Computed values

crystal	symmetry	theory	result
monoclinic Sc4OsCl4	C2/c, monoclinic	r2SCAN	volume 22 Å³ per atom
tetragonal BaHfSeS2	P4/mmm, tetragonal	r²SCAN+rVV10	mean Bader basin volume (Ba) 27.9 Å³; mean Bader basin volume (Hf) 12.0 Å³; mean Bader basin volume (Se) 31.8 Å³; mean Bader basin volume (S) 28.6 Å³